DFT results

Task: estimate the GGA-PBEsol result for the Scᵢ× defect in ordered Sc₀.₂₅Ga₀.₂₅Al₀.₅N (space group Cm, monoclinic) (32-site supercell).
Answer: greatest distance moved by any host atom 2.565 angstrom

Task: estimate the GGA-PBEsol result for the Siᵢ× defect in MnP-type platinum monosilicide (32-site supercell).
Answer: greatest distance moved by any host atom 0.378 angstrom

Task: estimate the GGA-PBEsol result for the Geᵢ× defect in Ge₅Si (space group Cm, monoclinic) ((001)-oriented, in-plane biaxial strain of +1%, supercell size 30 atoms).
Answer: greatest distance moved by any host atom 0.183 angstrom

Task: estimate the r²SCAN result for the Oᵢ× defect in ordered HfSn₀.₅Ge₀.₅O₄ (space group Immm, orthorhombic) (36-site supercell).
Answer: greatest distance moved by any host atom 0.610 angstrom

Q: What does GGA-PBE give for a neutral In interstitial in zinc-blende InAs (space group F-43m) (32-atom cell)?
A: The greatest distance moved by any host atom is 0.134 angstrom.

Q: What does GGA-PBEsol give for the Hᵢ× defect in Na₃AuS₂ (space group R3̄c, rhombohedral) (24-site supercell)?
A: The greatest distance moved by any host atom is 0.185 angstrom.

Q: What does GGA-PBEsol give for the Hᵢ× defect in B20 cobalt monosilicide (32-site supercell)?
A: The greatest distance moved by any host atom is 0.080 angstrom.

Task: estimate the GGA-PBEsol result for the Nᵢ× defect in ordered Sc₀.₅In₀.₂₅Al₀.₂₅N (space group R3̄m, rhombohedral) (32-site supercell).
Answer: greatest distance moved by any host atom 0.356 angstrom

Task: estimate the GGA-PBEsol result for the Cᵢ× defect in TiSiC₂ (space group P3m1, trigonal) ((0001) biaxial strain ε = +2% (indexed on the ordered crystal's axes), 32 atoms per cell).
Answer: greatest distance moved by any host atom 0.458 angstrom

Task: estimate the r²SCAN result for a neutral O vacancy (site 6 of 8) in Ag2Ta8O21 (space group C2/m) (31-atom cell).
Answer: greatest distance moved by any host atom 0.171 angstrom

Q: What does r²SCAN give for the Nᵢ× defect in TiMoAl₆ (space group C2/m, monoclinic) (24-site supercell)?
A: The greatest distance moved by any host atom is 0.089 angstrom.

Task: estimate the r2SCAN+rVV10 result for the Oᵢ× defect in GeSb₂S₄ (space group R3m, rhombohedral) (28-site supercell).
Answer: greatest distance moved by any host atom 1.172 angstrom

Task: estimate the GGA-PBEsol result for the Oᵢ× defect in ordered Sn₀.₂₅Si₀.₇₅ (space group P4̄m2, tetragonal) (32-site supercell).
Answer: greatest distance moved by any host atom 0.489 angstrom

Q: What does GGA-PBEsol give for a neutral B vacancy (4-fold site) in B2NP (space group P3m1) (36-atom cell)?
A: The greatest distance moved by any host atom is 0.182 angstrom.

Q: What does GGA-PBE give for a neutral Ti vacancy in tetragonal PbTiO3 (space group P4mm) (30-atom cell)?
A: The greatest distance moved by any host atom is 1.385 angstrom.

Q: What does GGA-PBEsol give for the Nᵢ× defect in TiTaC₂ (space group R3̄m, rhombohedral) (28-site supercell)?
A: The greatest distance moved by any host atom is 0.193 angstrom.

Task: estimate the GGA-PBEsol result for a neutral O interstitial in MnSe (space group P-3m1) (36-atom cell).
Answer: greatest distance moved by any host atom 0.760 angstrom

Task: estimate the GGA-PBEsol result for the Hᵢ× defect in Ti₂CN (space group R3̄m, rhombohedral) (28-site supercell).
Answer: greatest distance moved by any host atom 0.103 angstrom

Task: estimate the GGA-PBE result for the Alᵢ× defect in Al₅Sb₄Bi (space group I4̄m2, tetragonal) (50-site supercell).
Answer: greatest distance moved by any host atom 0.075 angstrom

Q: What does GGA-PBEsol give for a neutral Li interstitial in HfTiO4 (space group P-421m) (24-atom cell)?
A: The greatest distance moved by any host atom is 0.123 angstrom.

Q: What does GGA-PBEsol give for the Oᵢ× defect in 3C-gallium(III) phosphide (32-site supercell)?
A: The greatest distance moved by any host atom is 0.466 angstrom.

Q: What does GGA-PBE give for the Siᵢ× defect in ordered Sn₀.₁₂₅Si₀.₃₇₅Ge₀.₅ (space group Amm2, orthorhombic) (32-site supercell)?
A: The greatest distance moved by any host atom is 0.203 angstrom.

Q: What does GGA-PBEsol give for a neutral N vacancy in InAlN2 (space group I-42d) (32-atom cell)?
A: The greatest distance moved by any host atom is 0.195 angstrom.

Task: estimate the GGA-PBE result for the Cuᵢ× defect in Pb₃S₂Se (space group I4/mmm, tetragonal) (30-site supercell).
Answer: greatest distance moved by any host atom 0.344 angstrom